Calculated properties

With a mean-field microkinetic model on rev-vdW-DF2 (worse than guessing on published processes), we obtain for AB-type thermal ALD of Rh on the Rh(211) substrate with Rh(acac)(cod) (A) and Si2H6 (B) (doses: 10 Pa for 2 s then 100 Pa for 10 s, with 5 s purges, acac: acetylacetonate, cod: 1,5-cyclooctadiene) (remark: this model missed its lab check; every site acts as a step edge in the model; the precursor already loosens a ligand as it lands; the model has no sink for the precursor's carbon, so any that stays limits growth; saturation is unsure, as dense layers rebuild the surface; no growth of Rh, with solid Rh3Si4 favoured; that may be false, as this functional puts deposition too far uphill) a net Rh growth per cycle at 300 °C of 0.00 atoms/nm² and a net Rh growth per cycle at 400 °C of 0.00 atoms/nm².